DFT results

compound	symmetry	system	method	bulk CBM minus lowest unoccupied surface-state energy [eV]	isotropic surface stress f (tensile positive) [N/m]
ScNbIr2Sb2	No. 31	(010) slab, top layer ScSb, then Ir	DFT (r2SCAN)	0.42	1.4
YScO3	P63cm	(11-20) surface, ending in Sc3O6 over Y6O6	DFT (r2SCAN)	0.21	1.6